Computed values

a-Al₂O₃ surface, no adsorbates, ligand transfer O* + CF4 → O-CF3* + F*, which hands F to a top Al atom (originally bonded to 3 O), 1.11 nm² surface cell by r²SCAN+rVV10 (remark: one patch of a glass that a learned potential made) -> r(F-Al) at the TS, bond formed 1.76 Å, r(C-O) at the TS, bond formed 2.24 Å, r(C-F) at the TS, bond broken 1.96 Å, lower limit of the imaginary vibrational frequency at the transition state 300 cm⁻¹